Simulation summary

ωB97X-D3(BJ) run on gas-phase protonolysis TS for CoCl2 + HCOOH → Co(HCOO)Cl + HCl, S = 3/2 finished: Co-Cl distance (breaking bond) = 2.43 Å, Co-Cl Mayer bond order (breaking bond) = 0.44, H-O distance (breaking bond) = 1.60 Å, H-O Mayer bond order (breaking bond) = 0.12, Co-O distance (forming bond) = 1.95 Å, Co-O Mayer bond order (forming bond) = 0.73